Calculated properties

substrate-free Hf$_{0.5}$Zr$_{0.5}$O$_{2}$ film 5 cation layers thick, cut parallel to the (101) plane of the tetragonal P42/nmc crystal, 3.6 x 3.6 x 5.2 Å reference cell for hkl, interleaved Hf and Zr planes, top and bottom surfaces each with 3 NH$_{3}$ adsorbed per 45 Å² cell
functional: r2SCAN+rVV10
remark: not checked against measurements; the bare film is only metastable; it may have no barrier to the lower form; sensitive to the arrangement of H; only metastable
ionization energy shift with respect to the bare film (referenced to the bulk band edge, average of both faces): -2.46 eV

the reaction Cu(Me-amd)* → Cu* + Me-amd* on Al-terminated θ-CuAl2(001) precovered with 2.2 Me-amd per nm², 1.83 nm² cell, Me-amd: N,N'-dimethylacetamidinate
functional: RPBE//rev-vdW-DF2
remark: the layer has a lower arrangement that the search missed; the saddle has no imaginary mode on a rigid slab; the surface itself rearranges; the clean surface was searched harder than the layer; the clean surface's cell may differ in width; the top lies below the separated reactants or products
change in transition-state energy from the clean surface, with both energies relative to the gas: 0.91 eV